Simulation summary

(NH₄)₂BiTeF₃ [P3m1, trigonal]; HSE06 with spin-orbit coupling; single-axis share of the spin texture at the conduction band minimum in HSE06: 50 %; HSE06 spin splitting at the conduction band minimum: 0.000 meV; HSE06+SOC band gap: 1.29 eV; VBM spin splitting (HSE06): 0.000 meV; HSE06 valence-band split-off energy: 1.431 eV; VBM k-linear spin-splitting strength (HSE06+SOC): 0.00 eV Å
NH₄PbF₃ [R3c, rhombohedral]; HSE06 with spin-orbit coupling; single-axis share of the spin texture at the conduction band minimum in HSE06: 50 %; HSE06 spin splitting at the conduction band minimum: 274 meV; HSE06+SOC band gap: 4.44 eV; HSE06 share of the spin texture along one axis near the VBM: 50 %; VBM spin splitting (HSE06): 12 meV; VBM k-linear spin-splitting strength (HSE06+SOC): 0.24 eV Å
Pb₃BiAuS₅ [Cm, monoclinic]; HSE06 with spin-orbit coupling; single-axis share of the spin texture at the conduction band minimum in HSE06: 77 %; HSE06 spin splitting at the conduction band minimum: 23 meV; HSE06+SOC band gap: 0.98 eV; HSE06 share of the spin texture along one axis near the VBM: 68 %; VBM spin splitting (HSE06): 22 meV; VBM k-linear spin-splitting strength (HSE06+SOC): 0.19 eV Å
SnGeTeS [R3m]; HSE06 with spin-orbit coupling; single-axis share of the spin texture at the conduction band minimum in HSE06: 65 %; HSE06 spin splitting at the conduction band minimum: 47 meV; HSE06+SOC band gap: 0.46 eV; HSE06 share of the spin texture along one axis near the VBM: 50 %; VBM spin splitting (HSE06): 261 meV; VBM k-linear spin-splitting strength (HSE06+SOC): 1.67 eV Å
Cu₂HgSiTe₂S₂ [C2, monoclinic]; HSE06 with spin-orbit coupling; single-axis share of the spin texture at the conduction band minimum in HSE06: 82 %; HSE06 spin splitting at the conduction band minimum: 0.000 meV; HSE06+SOC band gap: 0.95 eV; HSE06 share of the spin texture along one axis near the VBM: 98 %; VBM spin splitting (HSE06): 0.000 meV; VBM k-linear spin-splitting strength (HSE06+SOC): 0.32 eV Å